Simulation summary

According to rev-vdW-DF2, AlH(C5H7O2) at the Al/Ni-terminated NiAl (110) surface (acac: acetylacetonate) has a shortest adsorbate-to-substrate Al–Ni bond distance of 2.38 Å, a shortest bond from adsorbate Al to surface Al of 2.86 Å, a shortest adsorbate-to-substrate H–Ni bond distance of 1.59 Å, a longest C-C bond length in the adsorbate of 1.49 Å, an aluminum–oxygen bond length in the adsorbate of 1.83 Å and a carbon–oxygen bond length in the adsorbate of 1.30 Å.